tetragonal Re$_{3}$Mn$_{3}$In$_{2}$C$_{2}$ [P$\bar{4}$m2], -1.5% biaxial strain in the (001) plane by DFT (PBEsol) (remark: not the ground state) => density of electronic states g(E) within roughly 0.2 eV on either side of the Fermi level 0.788 states/eV per atom, degree of spin polarisation around E$_{F}$ -7.79 %, maximum site-projected spin moment 1.863 μ_B, energy difference ΔE with respect to the unstrained lattice 9.947 meV/atom, average in-plane stress (σ$_{xx}$ + σ$_{yy}$)/2 (tensile > 0) -8.362 GPa
tetragonal GeIn$_{2}$S$_{2}$Te$_{2}$ [I$\bar{4}$m2], on the lattice of GeSc2S2Te2 by DFT (PBE) => density of electronic states g(E) within roughly 0.2 eV on either side of the Fermi level 0.269 states/eV per atom
trigonal Co$_{2}$Ni$_{2}$CuPd [P3m1], +2% uniaxial strain along [0001], other dimensions held by DFT (PBE) => calculated band gap E$_{g}$ 0.00 eV
Cu4CoNiSn2 [Amm2], +2.4% uniaxial strain along [001] by DFT (PBE) => first-shell Cu bond distance (max.) 2.947 Å, average transverse strain -0.745 %
trigonal In$_{6}$PAs$_{5}$ [P3m1] by MACE-MPA-0 (machine-learned potential) => shear modulus (VRH average) 23.08 GPa, VRH Young's modulus 60.69 GPa, stiffness matrix element C11 85.95 GPa, stiffness matrix element C12 45.77 GPa, stiffness matrix element C13 30.50 GPa, stiffness matrix element C33 106.5 GPa
rhombohedral ordered In$_{1.5}$Al$_{0.5}$O$_{3}$ [R3] by SevenNet-0 (machine-learned potential) => compression modulus 160 GPa
CaMgTe2Se8 [I-4] by DFT (PBEsol) => formation energy from the elements -0.29 eV per atom
rhombohedral Bi$_{2}$RuFeO$_{6}$ [R3] by DFT-LDA (remark: doubtful: it includes the strain energy of another functional's geometry) => formation energy from the elements -1.37 eV per atom
hexagonal InMnO$_{3}$ [P6$_{3}$/mmc], -1.6% biaxial strain in the (0001) plane by HSE06 hybrid DFT (remark: not the ground state) => total magnetic moment per atom 0.80 μB/atom
WP2 [Cmc21], +1.2% uniaxial strain along [100] by DFT-LDA => first-shell W bond distance (max.) 2.479 Å, average transverse strain -0.274 %
monoclinic In$_{2}$GaAl$_{2}$P$_{5}$ [Cm] by PBE+D3(BJ) (remark: doubtful: it includes the strain energy of another functional's geometry) => formation energy from the elements -0.37 eV per atom
Sc3InO6 [R3] by MACE-MPA-0 (machine-learned potential) => shear modulus (VRH average) 76.41 GPa, VRH Young's modulus 198.4 GPa, stiffness matrix element C11 282.0 GPa, stiffness matrix element C12 132.6 GPa, stiffness matrix element C13 101.9 GPa, stiffness matrix element C33 246.0 GPa
rhombohedral RuPt [R$\bar{3}$m], +1% biaxial strain in the (0001) plane, other dimensions held by r2SCAN meta-GGA => density of electronic states g(E) within roughly 0.2 eV on either side of the Fermi level 1.379 states/eV per atom, mean Fermi speed 4.477 10⁵ m/s, energy difference ΔE with respect to the unstrained lattice 6.113 meV/atom, average in-plane stress (σ$_{xx}$ + σ$_{yy}$)/2 (tensile > 0) 6.873 GPa
rhombohedral YInN$_{2}$ [R$\bar{3}$m] by GW (G0W0 from PBE) => calculated band gap E$_{g}$ 2.33 eV
cubic Ba$_{2}$AlTaO$_{6}$ [Fm$\bar{3}$m], started as C2/m by r2SCAN+D3(BJ) => shear modulus (VRH average) 109.4 GPa, VRH Young's modulus 273.4 GPa, stiffness matrix element C11 280.1 GPa, stiffness matrix element C12 133.2 GPa, stiffness matrix element C44 142.9 GPa
ordered AlSe$_{0.5}$S$_{0.5}$, ultrathin sheet, +6% biaxial strain in its plane by revPBE => electron band mass 0.38 mₑ
orthorhombic Pb$_{2}$ZrTiO$_{6}$ [Amm2] by DFT (PBE) => lattice parameter along the a axis 4.027 Å, cell parameter along the b axis 8.028 Å, unit-cell edge length c 8.878 Å, density 7.516 g/cm^3, mean NN distance 2.039 Å
SiGe [Pmma], +1.2% uniaxial strain along [001] by DFT (PBE) => lattice parameter along the a axis 3.945 Å, cell parameter along the b axis 3.950 Å, unit-cell edge length c 5.664 Å, density 3.790 g/cm^3, mean NN distance 2.409 Å, shortest Ge–neighbor distance in the first coordination shell 2.429 Å
CoCl2 [I-42d] by MACE-MPA-0 (machine-learned potential) (remark: not the ground state) => shear modulus (VRH average) 4.37 GPa, VRH Young's modulus 10.83 GPa, stiffness matrix element C11 11.73 GPa, stiffness matrix element C12 0.72 GPa, stiffness matrix element C13 6.71 GPa, stiffness matrix element C33 16.27 GPa
PdSn4 [Ccce] by DFT (PBEsol) => density of electronic states g(E) within roughly 0.2 eV on either side of the Fermi level 0.330 states/eV per atom
rhombohedral ordered Ge$_{0.2}$Sn$_{0.8}$C [R3m] by DFT-LDA => formation energy from the elements 1.10 eV per atom
hexagonal CsK$_{2}$V$_{2}$F$_{9}$ [P6$_{3}$/mmc] by PBE+U => volume per atom 17.8 Å3/atom
Sr2MnReSb4 [I-4m2] by DFT-LDA => volume per atom 24.9 Å3/atom
TiVO4 [Cmmm], -1.6% biaxial strain in the (100) plane by DFT (PBEsol) => first-shell V bond distance (max.) 1.937 Å, relative change in the (100) interplanar spacing 0.584 %